Calculated properties

[r2SCAN+rVV10] amorphous phase of Al2O3, reaction Al-O + HF → Al-F + H-O of one molecule with one Al-O bond, at one 1.68 Å bond picked for a low product, with the attacked Al bonded to 4 O, and the leaving O to 2 Al at an angle of 125° to the bond, in the product (remark: a learned potential made the glass; other bonds change too; the molecule falls apart with no barrier; the attacked bond doesn't fully break): Bader charge of the attacked Al = 2.51 e, Bader charge of the leaving O = -1.51 e, Bader charge of the molecule's F = -0.91 e, Bader charge of the transferred H = 0.65 e
[r2SCAN+rVV10] amorphous AlN, reaction Al-N + HCl → Al-Cl + H-N of one molecule with one Al-N bond, at one 1.92 Å bond picked as typical, with the attacked Al bonded to 4 N, and the leaving N to 4 Al at angles of 102°, 106° and 124° to the bond, before the molecule comes (remark: a learned potential made the glass): Bader charge of the attacked Al = 2.40 e, Bader charge of the leaving N = -2.39 e
[r2SCAN+rVV10] amorphous phase of Al2SiO5, reaction Al-O + HF → Al-F + H-O of one molecule with one Al-O bond, at one 1.75 Å bond picked as typical, with the attacked Al bonded to 4 O, and the leaving O to 3 Al at angles of 93° and 146° to the bond, with the molecule beside it, before it reacts (remark: a learned potential made the glass): Bader charge of the attacked Al = 2.50 e, Bader charge of the leaving O = -1.65 e, Bader charge of the molecule's F = -0.83 e, Bader charge of the transferred H = 0.74 e
[r2SCAN+rVV10] amorphous phase of HfAl2O5, reaction Al-O + NH3 → Al-NH2 + H-O of one molecule with one Al-O bond, at one 1.83 Å bond picked for a low transition state and for a low product, with the attacked Al bonded to 4 O, and the leaving O to 2 Al and 1 Hf at angles of 109° and 132° to the bond, at the transition state (remark: a learned potential made the glass; other bonds change too): Bader charge of the attacked Al = 2.47 e, Bader charge of the leaving O = -1.43 e, Bader charge of the molecule's N = -1.62 e, Bader charge of the transferred H = 0.56 e
[r2SCAN+rVV10] amorphous Al3O3N, reaction Al-O + H2O → Al-OH + H-O of one molecule with one Al-O bond, at one 1.72 Å bond picked as typical, with the attacked Al bonded to 3 O and 1 N, and the leaving O to 3 Al at angles of 109° and 144° to the bond, in the product (remark: a learned potential made the glass; other bonds change too; the attacked bond doesn't fully break): Bader charge of the attacked Al = 2.48 e, Bader charge of the leaving O = -1.49 e, Bader charge of the molecule's O = -1.49 e, Bader charge of the transferred H = 0.61 e
[r2SCAN+rVV10] amorphous phase of Zr2Al2O7, reaction Al-O + H2O → Al-OH + H-O of one molecule with one Al-O bond, at one 1.82 Å bond picked as typical, with the attacked Al bonded to 5 O, and the leaving O to 1 Al and 2 Zr at angles of 108° and 136° to the bond, before the molecule comes (remark: a learned potential made the glass): Bader charge of the attacked Al = 2.51 e, Bader charge of the leaving O = -1.40 e